Simulation summary

decomposition of surface-bound CH3CH2OH to surface-bound CH3CHOH and H on Ru(0001) with 2.0 coadsorbed CH2CHCHCH2 per nm², surface cell area 1.02 nm² by harmonic transition-state theory on optB88-vdW//rev-vdW-DF2 (remark: the same calculation in rev-vdW-DF2 missed its lab check on clean surfaces' barriers; any barrier to entering the layer is left out) => log₁₀ of the reaction probability per gas-surface collision at 300 °C, without blocking by the layer -4.2